DFT results

r2SCAN+rVV10 gives the reaction Ta(NMe2)5 → Ta(NMe2)4* + NMe2* (dissociative adsorption) on clean wurtzite ZnO(10-10) surface (surface cell area 1.34 nm²) a new Ta-O bond length in the product of 1.89 angstrom and a new N-Zn bond length in the product of 1.94 angstrom. r2SCAN+rVV10 predicts that the reaction O-H* + O-Ta(NMe2)4* → (O)2Ta(NMe2)3* + HNMe2 (later ligand exchange; following O-H* + Ta(NMe2)5 → O-Ta(NMe2)4* + HNMe2; the grafted Ta is bonded to one O of the surface) on α-cristobalite SiO2(101) with a single-silanol surface concentration of 4.9 × 10¹⁴ cm⁻² (1.63 nm² surface cell) has a newly formed Ta–O bond distance in the final state of 1.99 angstrom.